- ScInN2 (space group Pm, no. 6): DFT-LDA harmonic average of the effective mass of holes over crystal directions 0.569 m_0
- AlBNP (space group Amm2, no. 38): r2SCAN+rVV10 calculated band gap Eg 0.00 eV